{"compound": "TaMoC2", "space_group": "C2/m", "method": "DFT-PBE", "remark": "doubtful", "D(E) averaged from about 0.4 eV below to about 0.4 eV above EF [states/eV per atom]": 0.436}
{"compound": "IPW", "system": "two-dimensional crystal, under an in-plane biaxial strain of -1.5%", "method": "DFT-PBE", "average distance from each atom to its closest neighbor [Å]": 2.567, "thickness t measured between outermost atomic centres [Å]": 3.510, "shortest W–X distance (X in the first shell) [Å]": 2.419, "first-shell W bond distance (max.) [Å]": 2.419}